At the PET-OMAD-S (machine-learned potential) level, V5Ru2 (space group C2/m) shows a cell volume per atom of 12.9 Å^3/atom.
At the vdW-DF-cx level, an ultrathin sheet of Bi3InSb2Te9 (remark: doubtful) shows a VBM depth below vacuum of 5.24 eV.
At the DFT-PBEsol level, orthorhombic K2CuNbS4(100) surface (space group Fddd) (4.1 Å film) shows a vacuum work function of 3.62 eV.
According to rSCAN, an ultrathin sheet of rhombohedral SnZnSSe (space group R3m) (1 layer) has a calculated band gap of 1.99 eV.
According to DFT-PBEsol, MgCdZnSe2S (space group C2) has a compression modulus of 58 GPa.
According to DFT-PBEsol, rhombohedral SnGe4SSe4 (space group R3m) has a calculated lowest direct bandgap of 0.411 eV.
At the MACE-MPA-0 (machine-learned potential) level, PdNiCu (space group I4mm) shows a compression modulus of 155 GPa.
According to DFT-PBEsol, the neutral V_Sb defect (next to 2 Se and 4 Te) in a sheet of Sb4SeTe5 (20-atom cell, from the pure elements) has a formation enthalpy of 1.56 eV.
At the rVV10 level, the Sn_Bi defect in triclinic BiTeSe4 (space group P-1) (1 in 6) shows an electronic density of states near the Fermi level (within about 0.4 eV) of 0.523 states/eV per atom.
At the DFT-r2SCAN level, the neutral V_Pd defect in rhombohedral Sr2PdAl (space group R3m) (28-atom cell) shows an average outward displacement of the defect's nearest neighbors of 0.142 Å and a maximum host-atom displacement of 0.143 Å.
At the HISS level, orthorhombic Ca2CdSbBi(100) surface (space group Cmc2_1) (7.0 Å film) (remark: doubtful: it includes the strain energy of another functional's geometry) shows a γ_surf of 0.80 J/m^2.
At the r²SCAN+D3(BJ)-ATM level, the neutral V_Ga defect (site 1 of 4) in monoclinic Ga4B3As7 (space group Cm) (42-atom cell, from the pure elements) (remark: doubtful: it includes the strain energy of another functional's geometry) shows a formation enthalpy of 2.19 eV.
At the rev-vdW-DF2 level, monoclinic Ba2Cu4Zn5(100) surface (space group C2/m) (5.1 Å film) shows a vacuum work function of 2.41 eV.
According to DFT-PBEsol, the Ni_V defect (site 2 of 2) in hexagonal V4AuC2S (space group P-6m2) (1 in 16) has an electronic density of states near the Fermi level (within about 0.4 eV) of 0.684 states/eV per atom.
According to DFT-HSE06, the neutral V_Sr defect in trigonal Sr2Au6Ge3 (space group P31m) (33-atom cell, from the pure elements) (remark: doubtful: it includes the strain energy of another functional's geometry) has a formation enthalpy of 3.43 eV.
According to AM05, the neutral V_Sb defect (site 2 of 2) in monoclinic In2Al5As5Sb2 (space group Cm) (42-atom cell) (remark: doubtful: the moment doesn't fit the electron count, so bands are partly filled on this k-mesh) has a M_tot per cell of 0.863 μB and a maximum atom-resolved spin moment of 0.044 μB.
According to HISS+SOC, an ultrathin sheet of orthorhombic silicon monotelluride (SiTe) (space group Cmc2_1) (3 layers) has a calculated band gap of 1.31 eV. Experiment gives bulk SiTe (amorphous) an optical gap of 1.24 eV (mobility edge to mobility edge transition, pump-probe reflectivity).
At the DFT-PBEsol level, the Cd_Mg defect in tetragonal Mg2Sc2Ag3Zn (space group P-4m2) (25% Cd) shows an electronic density of states near the Fermi level (within about 0.4 eV) of 0.564 states/eV per atom.
At the HISS level, monoclinic Y4InS2 (space group P2_1/m) shows an electronic density of states near the Fermi level (within about 0.4 eV) of 0.479 states/eV per atom.
According to PET-OMAD-S (machine-learned potential), orthorhombic Mg3Zn3Ga2 (space group Cmcm) has a compression modulus of 56 GPa.
At the DFT-HSE06 level, monoclinic ScGaN2(010) surface (space group Cm) (6.7 Å film) shows an electron affinity χ of 2.11 eV.
At the HISS level, tetragonal Ba9Ga4 (space group I4/m) shows a calculated band gap of 0.00 eV.
At the DFT (LDA) level, orthorhombic CsAlH2(100) surface (space group Cmcm) (14.8 Å film) shows an electron affinity χ of 2.35 eV.
At the r²SCAN+SOC level, the (010) surface of YIrGe (space group Pnma) (8.5 Å film) shows a vacuum work function of 3.72 eV.
At the SOGGA level, tetragonal Ni3Cd4 (space group I4/mmm) shows a cell volume per atom of 15.1 Å^3/atom.
At the MACE-MPA-0 (machine-learned potential) level, the Si_Al defect in tetragonal Rh2NiAl (space group P4/mmm) (1 in 8) shows a ΔE_sub of 0.16 eV.
At the DFT-HSE06 level, the neutral Ca_Ru defect in monoclinic CaLa2RuO6 (space group P2_1/c) (40-atom cell) shows a calculated E_LUMO − E_HOMO of 0.036 eV, a M_tot per cell of 8 μB and a maximum atom-resolved spin moment of 1.855 μB.
At the SevenNet-0 (machine-learned potential) level, a neutral Sn-on-S antisite (site 2 of 6) in HfSnS3Te (space group Cm) (24-atom cell, from the pure elements) (remark: doubtful: it includes the strain energy of another functional's geometry) shows a formation enthalpy of 0.68 eV.
According to PET-MAD-S 1.6 (machine-learned potential), the Zn_Al defect (site 3 of 4) in triclinic Ti2TaAl9 (space group P-1) (1 in 18) has a ΔE_sub of 0.44 eV.
At the DFT-r2SCAN level, monoclinic Ru2Rh3Pt4(100) surface (space group C2/m) (5.5 Å film) shows a mean distance to the closest neighbouring atom of 2.602 Å, a separation of the film's two opposite outermost atomic planes of 4.654 Å and a shortest interatomic distance of 2.561 Å.
According to PET-OMat-S (machine-learned potential), tetragonal Pt4Cu5 (space group I4/mmm) (remark: without LO-TO splitting) has a highest optical phonon frequency at Γ of 219 cm-1.
At the DFT-r2SCAN level, the (001) surface of Pt2Ag3 (space group I4/mmm) (10.3 Å film) shows a vacuum work function of 4.48 eV.